Compound, Space group, Theory, Result
BiCa8Pt2, #12, r2SCAN, Drude plasma frequency 2.13 eV; rms Fermi velocity ⟨v_F²⟩^(1/2) 3.23 ×10⁵ m/s; resistivity–mean free path product (ρλ) 37.8 ×10⁻¹⁶ Ω m²; minimum unscreened plasma frequency 1.88 eV; maximum Drude plasma frequency 2.33 eV; product of bulk resistivity and mean free path (ρ0λ) along the optimal axis 31.2 ×10⁻¹⁶ Ω m²
AlAu4, #198, r2SCAN, Drude plasma frequency 3.67 eV; rms Fermi velocity ⟨v_F²⟩^(1/2) 5.33 ×10⁵ m/s; resistivity–mean free path product (ρλ) 21.6 ×10⁻¹⁶ Ω m²
Ca2In8Zn, #123, r2SCAN, Drude plasma frequency 5.73 eV; rms Fermi velocity ⟨v_F²⟩^(1/2) 8.77 ×10⁵ m/s; resistivity–mean free path product (ρλ) 14.0 ×10⁻¹⁶ Ω m²; minimum unscreened plasma frequency 5.41 eV; maximum Drude plasma frequency 5.88 eV; product of bulk resistivity and mean free path (ρ0λ) along the optimal axis 13.8 ×10⁻¹⁶ Ω m²
TaRh2Au, Pmmn, r2SCAN, Drude plasma frequency 3.51 eV; rms Fermi velocity ⟨v_F²⟩^(1/2) 3.61 ×10⁵ m/s; resistivity–mean free path product (ρλ) 16.4 ×10⁻¹⁶ Ω m²; minimum unscreened plasma frequency 3.00 eV; maximum Drude plasma frequency 3.85 eV; product of bulk resistivity and mean free path (ρ0λ) along the optimal axis 13.2 ×10⁻¹⁶ Ω m²
Au2BaCa, #123, r2SCAN, Drude plasma frequency 4.74 eV; rms Fermi velocity ⟨v_F²⟩^(1/2) 6.03 ×10⁵ m/s; resistivity–mean free path product (ρλ) 14.1 ×10⁻¹⁶ Ω m²; minimum unscreened plasma frequency 4.69 eV; maximum Drude plasma frequency 4.83 eV; product of bulk resistivity and mean free path (ρ0λ) along the optimal axis 14.0 ×10⁻¹⁶ Ω m²
Nb2PdS6, #12, r2SCAN+rVV10, Drude plasma frequency 1.65 eV; rms Fermi velocity ⟨v_F²⟩^(1/2) 3.59 ×10⁵ m/s; resistivity–mean free path product (ρλ) 71.2 ×10⁻¹⁶ Ω m²; minimum unscreened plasma frequency 0.24 eV; maximum Drude plasma frequency 2.67 eV; product of bulk resistivity and mean free path (ρ0λ) along the optimal axis 28.3 ×10⁻¹⁶ Ω m²
PtRhSi, #216, r2SCAN, Drude plasma frequency 7.19 eV; rms Fermi velocity ⟨v_F²⟩^(1/2) 9.67 ×10⁵ m/s; resistivity–mean free path product (ρλ) 9.44 ×10⁻¹⁶ Ω m²
AlTe2Y6, #189, r2SCAN+rVV10, Drude plasma frequency 1.84 eV; rms Fermi velocity ⟨v_F²⟩^(1/2) 2.29 ×10⁵ m/s; resistivity–mean free path product (ρλ) 39.4 ×10⁻¹⁶ Ω m²; minimum unscreened plasma frequency 1.33 eV; maximum Drude plasma frequency 2.57 eV; product of bulk resistivity and mean free path (ρ0λ) along the optimal axis 22.9 ×10⁻¹⁶ Ω m²
CuGe2Mg3, #62, r2SCAN, Drude plasma frequency 3.44 eV; rms Fermi velocity ⟨v_F²⟩^(1/2) 5.00 ×10⁵ m/s; resistivity–mean free path product (ρλ) 22.0 ×10⁻¹⁶ Ω m²; minimum unscreened plasma frequency 2.93 eV; maximum Drude plasma frequency 4.27 eV; product of bulk resistivity and mean free path (ρ0λ) along the optimal axis 15.5 ×10⁻¹⁶ Ω m²
CuTa, #59, r2SCAN, Drude plasma frequency 4.40 eV; rms Fermi velocity ⟨v_F²⟩^(1/2) 5.09 ×10⁵ m/s; resistivity–mean free path product (ρλ) 13.7 ×10⁻¹⁶ Ω m²; minimum unscreened plasma frequency 3.44 eV; maximum Drude plasma frequency 4.88 eV; product of bulk resistivity and mean free path (ρ0λ) along the optimal axis 10.7 ×10⁻¹⁶ Ω m²
CaF12Hg4, #139, r2SCAN, Drude plasma frequency 2.33 eV; rms Fermi velocity ⟨v_F²⟩^(1/2) 3.38 ×10⁵ m/s; resistivity–mean free path product (ρλ) 32.3 ×10⁻¹⁶ Ω m²; minimum unscreened plasma frequency 1.80 eV; maximum Drude plasma frequency 3.14 eV; product of bulk resistivity and mean free path (ρ0λ) along the optimal axis 20.3 ×10⁻¹⁶ Ω m²
Fe4NiRh, #12, r2SCAN, Drude plasma frequency 5.69 eV; rms Fermi velocity ⟨v_F²⟩^(1/2) 4.30 ×10⁵ m/s; resistivity–mean free path product (ρλ) 9.16 ×10⁻¹⁶ Ω m²; minimum unscreened plasma frequency 5.53 eV; maximum Drude plasma frequency 5.96 eV; product of bulk resistivity and mean free path (ρ0λ) along the optimal axis 7.97 ×10⁻¹⁶ Ω m²
La8InGa2, C2/m, r2SCAN, Drude plasma frequency 2.20 eV; rms Fermi velocity ⟨v_F²⟩^(1/2) 2.74 ×10⁵ m/s; resistivity–mean free path product (ρλ) 30.0 ×10⁻¹⁶ Ω m²; minimum unscreened plasma frequency 1.83 eV; maximum Drude plasma frequency 2.55 eV; product of bulk resistivity and mean free path (ρ0λ) along the optimal axis 23.1 ×10⁻¹⁶ Ω m²
Mg2NiSc2, #139, r2SCAN, Drude plasma frequency 4.36 eV; rms Fermi velocity ⟨v_F²⟩^(1/2) 5.54 ×10⁵ m/s; resistivity–mean free path product (ρλ) 15.3 ×10⁻¹⁶ Ω m²; minimum unscreened plasma frequency 2.63 eV; maximum Drude plasma frequency 5.01 eV; product of bulk resistivity and mean free path (ρ0λ) along the optimal axis 12.1 ×10⁻¹⁶ Ω m²
Al2Ce5Ru3, #146, r2SCAN, Drude plasma frequency 1.15 eV; rms Fermi velocity ⟨v_F²⟩^(1/2) 1.02 ×10⁵ m/s; resistivity–mean free path product (ρλ) 45.0 ×10⁻¹⁶ Ω m²; minimum unscreened plasma frequency 1.07 eV; maximum Drude plasma frequency 1.30 eV; product of bulk resistivity and mean free path (ρ0λ) along the optimal axis 37.3 ×10⁻¹⁶ Ω m²
PbFCl-type EuOCl, P4/nmm, r2SCAN, Drude plasma frequency 0.42 eV; rms Fermi velocity ⟨v_F²⟩^(1/2) 0.77 ×10⁵ m/s; resistivity–mean free path product (ρλ) 243 ×10⁻¹⁶ Ω m²; minimum unscreened plasma frequency 0.07 eV; maximum Drude plasma frequency 0.52 eV; product of bulk resistivity and mean free path (ρ0λ) along the optimal axis 164 ×10⁻¹⁶ Ω m²